Simulation summary

MACE-MPA-0 (machine-learned potential) run on TaPtS2Se2 (P3m1), neutral Pt antisite on the Ta site, 24-atom supercell, referenced to the pure elements (remark: doubtful: it includes the strain energy of another functional's geometry) finished: formation energy = 1.84 eV
PET-MAD-S 1.6 (machine-learned potential) run on Mg14GaSn (Amm2), neutral Mg vacancy defect (site 6 of 7), 32-atom supercell, referenced to the pure elements finished: formation energy = 0.62 eV
TPSS run on Ga2NAs (R3m), neutral As vacancy defect, 28-atom supercell, referenced to the pure elements (remark: doubtful: it includes the strain energy of another functional's geometry) finished: formation energy = -0.06 eV
r²SCAN run on Sc5Ir4Ga (P4/mmm), neutral Sc-on-Ir antisite (site 1 of 2), 40-atom cell, from the pure elements (remark: doubtful: it includes the strain energy of another functional's geometry) finished: formation energy = 2.89 eV